[HISS] V_O + N near the interface of a-La2O3 on a-SiO2, 1.8 Å into the amorphous La2O3 from interface 1 (remark: one site in one model; the defect moves or rebonds away from this site; a lower structure may be missing; the passivant doesn't stay bonded at the defect; an unsure charge correction; its depth differs with its charge; not checked against measurements): detachment energy of nitrogen as a free atom when the Fermi level lies at the valence band edge of amorphous La2O3 = 10.35 eV